DFT results

Formula & System & Method & Remark & Result \\
\hline
Zn solute at the Cu Σ5(310)[001] STGB (fcc) & substitutional at Cu site, 1.24 solute atoms/nm² & LAK + Landauer transport & the same calculation in r2SCAN missed its lab check on pure metals' clean boundaries; may not be converged & increase in resistance-area product over the clean boundary -0.017 fΩ m²; areal resistance 0.140 fΩ m²; ⟨R⟩, average electron reflection probability 13.8 %; Landauer conductance divided by cross-sectional area 0.9844 ×10¹⁵ S/m² \\
Σ5 (310)[001] symmetric tilt GB in CsCl-type NiAl with Ta on Al sites & solute coverage 3.86 atoms/nm² & LAK + Landauer transport & the same calculation in r2SCAN missed its lab check on pure metals' clean boundaries; the solute changed the boundary's structure; may not be converged & increase in resistance-area product over the clean boundary 0.311 fΩ m²; areal resistance 0.906 fΩ m²; ⟨R⟩, average electron reflection probability 47.5 %; Landauer conductance divided by cross-sectional area 0.5243 ×10¹⁵ S/m² \\
O-decorated Σ3 (111)[1-10] STGB of BCC W & interstitial occupancy, solute areal density of 2.87×10¹⁴ cm⁻² & r2SCAN + Landauer transport & this method missed its lab check on pure metals' clean boundaries; the functionals differ widely on the added resistance; may not be converged & increase in resistance-area product over the clean boundary -0.19 fΩ m²; areal resistance 1.28 fΩ m²; ⟨R⟩, average electron reflection probability 51.9 %; Landauer conductance divided by cross-sectional area 0.4064 ×10¹⁵ S/m² \\
O interstitial at the asymmetric Σ75 (3 -4 0)/(2 -11 10) grain boundary in fcc Rh (misorientation 52.2°) & 164 sites prescreened with a machine-learned potential, this one at rank 116 from the most stable, 0.92 solute atoms per square nanometre & PBEsol + Landauer transport & the same calculation in r2SCAN missed its lab check on pure metals' clean boundaries & increase in resistance-area product over the clean boundary 0.037 fΩ m²; areal resistance 0.460 fΩ m²; mean reflection coefficient for electrons arriving from the (3 -4 0) grain 51.8 %; mean reflection coefficient for electrons arriving from the (2 -11 10) grain 51.3 %; Landauer conductance divided by cross-sectional area 1.121 ×10¹⁵ S/m² \\
interstitial N at the (112)[1-10] symmetric tilt grain boundary in C11b MoSi2 & solute coverage 4.89 atoms/nm² & LAK + Landauer transport & the same calculation in r2SCAN missed its lab check on pure metals' clean boundaries; the solute changed the boundary's structure; may not be converged; sensitive to the cell, as the crystal has few channels & increase in resistance-area product over the clean boundary 94.2 fΩ m²; areal resistance 111 fΩ m²; ⟨R⟩, average electron reflection probability 92.8 %; Landauer conductance divided by cross-sectional area 0.008390 ×10¹⁵ S/m² \\
C substituting for Si at the (110) twin boundary in MnP-type NiSi & 1.47 solute atoms per nm² & r2SCAN + Landauer transport & this method missed its lab check on pure metals' clean boundaries & increase in resistance-area product over the clean boundary 0.36 fΩ m²; areal resistance 1.53 fΩ m²; ⟨R⟩, average electron reflection probability 48.1 %; Landauer conductance divided by cross-sectional area 0.3143 ×10¹⁵ S/m² \\
Mg at the Σ5 symmetric tilt GB in bcc Mo with boundary plane (310) and tilt axis [001] & substitutional at Mo site, 3.19 solute atoms/nm² & r2SCAN + Landauer transport & this method missed its lab check on pure metals' clean boundaries; may not be converged & increase in resistance-area product over the clean boundary 0.353 fΩ m²; areal resistance 1.02 fΩ m²; ⟨R⟩, average electron reflection probability 55.6 %; Landauer conductance divided by cross-sectional area 0.5448 ×10¹⁵ S/m² \\
Ti substituting for Si at the (011) twin boundary in C54 TiSi2 & 3.53 solute atoms per nm², with a the shortest axis and c the longest & LAK + Landauer transport & the same calculation in r2SCAN missed its lab check on pure metals' clean boundaries; may not be converged & increase in resistance-area product over the clean boundary 0.894 fΩ m²; areal resistance 1.71 fΩ m²; ⟨R⟩, average electron reflection probability 51.2 %; Landauer conductance divided by cross-sectional area 0.3000 ×10¹⁵ S/m² \\
N at the Σ11 (113)[1-10] STGB in fcc Ir & interstitial occupancy, solute areal density of 1.17×10¹⁴ cm⁻² & r2SCAN + Landauer transport & this method missed its lab check on pure metals' clean boundaries; may not be converged & increase in resistance-area product over the clean boundary 0.036 fΩ m²; areal resistance 0.321 fΩ m²; ⟨R⟩, average electron reflection probability 39.5 %; Landauer conductance divided by cross-sectional area 1.233 ×10¹⁵ S/m² \\
O solute at the (20-21)[1-210] STGB in hcp Ru & interstitial occupancy, solute areal density of 4.18×10¹⁴ cm⁻² & PBEsol + Landauer transport & the same calculation in r2SCAN missed its lab check on pure metals' clean boundaries; may not be converged & increase in resistance-area product over the clean boundary 0.13 fΩ m²; areal resistance 0.602 fΩ m²; ⟨R⟩, average electron reflection probability 47.3 %; Landauer conductance divided by cross-sectional area 0.7860 ×10¹⁵ S/m² \\
RuAl (CsCl structure) Σ3 (111)[1-10] STGB containing Mn substituted for Ru & solute coverage 6.49 atoms/nm² & LDA + Landauer transport & the same calculation in r2SCAN missed its lab check on pure metals' clean boundaries; the functionals differ widely on the added resistance; what a magnetic solute adds depends strongly on the functional; may not be converged & increase in resistance-area product over the clean boundary 0.32 fΩ m²; areal resistance 1.81 fΩ m²; ⟨R⟩, average electron reflection probability 71.5 %; Landauer conductance divided by cross-sectional area 0.3950 ×10¹⁵ S/m² \\
Si substituting for Cu at the (211) twin boundary in θ-CuAl2 & 2.71 solute atoms per nm² & r2SCAN + Landauer transport & this method missed its lab check on pure metals' clean boundaries; may include another fault beside the boundary; may not be converged & increase in resistance-area product over the clean boundary 0.096 fΩ m²; areal resistance 1.01 fΩ m²; ⟨R⟩, average electron reflection probability 49.0 %; Landauer conductance divided by cross-sectional area 0.4852 ×10¹⁵ S/m² \\
interstitial N at the L1_2 Al$_{3}$Sc Σ5 (210)[001] symmetric tilt grain boundary & solute coverage 2.68 atoms/nm² & PBEsol + Landauer transport & the same calculation in r2SCAN missed its lab check on pure metals' clean boundaries; may not be converged & increase in resistance-area product over the clean boundary 0.22 fΩ m²; areal resistance 1.70 fΩ m²; ⟨R⟩, average electron reflection probability 49.6 %; Landauer conductance divided by cross-sectional area 0.2917 ×10¹⁵ S/m² \\